Calculated properties

With r²SCAN, we obtain for rhombohedral LiRuO$_3$(11$\bar{2}$0) surface [R$\bar{3}$c, rhombohedral] (10.1-Å-thick slab) a density of states N(E) averaged over approximately E$_F$ ± 0.2 eV of 0.357 states/eV per atom.
Calculations on Ni incorporated on the Cu sublattice in tetragonal Ta$_4$CuGa [I422, tetragonal] (1 of 4 replaced) with r²SCAN yield a lattice parameter a of 6.250 angstrom, a length of lattice vector c of 5.005 angstrom, an average distance from the impurity site to the 10 nearest atoms of 2.616 angstrom and a relative variation of the volume per atom of -0.266 %.
Calculations on rock-salt barium polonide(110) surface (12.5-Å-thick slab) with GGA-PBEsol yield an E$_{surf}$ of 0.53 J/m2.
With r²SCAN, we obtain for monoclinic ScAlGe(100) surface [C2/m, monoclinic] (8.2-Å-thick slab) a density of states N(E) averaged over approximately E$_F$ ± 0.2 eV of 0.456 states/eV per atom.
Calculations on the neutral B interstitial in tetragonal Ba$_2$Cu$_4$SnSb$_3$ [P$\bar{4}$m2, tetragonal] (supercell size: 30 atoms, reference: pure elements) with HSE (remark: doubtful: it includes the strain energy of another functional's geometry) yield a defect formation energy of 2.64 eV.
Calculations on fluorite-type AuIn$_2$ with HSE (remark: doubtful) yield a density of states N(E) averaged over approximately E$_F$ ± 0.4 eV of 0.274 states/eV per atom.
With GGA-PBEsol, we obtain for the (100) surface of InGa3Al2N6 [C2] (4.8 Å film) a VBM depth below vacuum of 5.63 eV.
Calculations on tetragonal MnFe$_7$(100) surface [I4/mmm, tetragonal] (3.9-Å-thick slab) with HSE yield a density of states N(E) averaged over approximately E$_F$ ± 0.2 eV of 0.351 states/eV per atom, a spin polarization P close to the Fermi level of -18.85 % and a maximum atom-resolved spin moment of 3.930 μB.
With HISS, we obtain for rhombohedral InAl$_2$B$_2$As$_5$ [R3m, rhombohedral] an electron band mass of 0.14 m0.
Calculations on Cu substituting for Ni in Mg2Ni3As [R-3m] (1 in 12) with r²SCAN yield a density of states N(E) averaged over approximately E$_F$ ± 0.4 eV of 0.474 states/eV per atom.
Calculations on a sheet of InClBr2 [P1] (2 layers) with rVV10 yield a computed minimum direct band gap of 2.607 eV.
Calculations on Cr incorporated on the vanadium sublattice in orthorhombic VPd$_2$Cu [Fmmm, orthorhombic] (1 of 8 replaced) with r²SCAN+rVV10 (remark: doubtful: it includes the strain energy of another functional's geometry) yield a ΔE$_{sub}$ of 0.41 eV.
With r²SCAN+D3(BJ), we obtain for a neutral Pd-site vacancy in rhombohedral Pd$_3$AuP$_8$ [R$\bar{3}$, rhombohedral] (supercell size: 24 atoms, reference: pure elements) a defect formation energy of 4.39 eV.
Calculations on cubic TiPtCuAl [F$\bar{4}$3m, cubic] with r²SCAN+SOC yield a volume of 14.3 Å3/atom.
With GGA-PBEsol, we obtain for Fe4CoPd2Ni [I4/mmm] a density of states N(E) averaged over approximately E$_F$ ± 0.4 eV of 0.899 states/eV per atom, a spin polarization P close to the Fermi level of -45.42 % and a maximum atom-resolved spin moment of 2.775 μB.
With HSE, we obtain for Al₆Ga₄HfTi [I-42m] a volume of 17.5 Å3/atom.